| Compound | Space group | Method | Energy offset ΔE to the next same-spin valence band [eV] |
|---|---|---|---|
| Sm3Ti3O8Se2 | P21/m | r²SCAN+U | 0.81 |
| RaVSi₂O₇ | I4/mmm, no. 139 | r²SCAN+U | 1.70 |
| Cu₂MnSnSe₂S₂ | C2, no. 5 | r2SCAN | 0.00 |
| Na₃LiPu₂O₆ | C2/m, no. 12 | r2SCAN | 0.00 |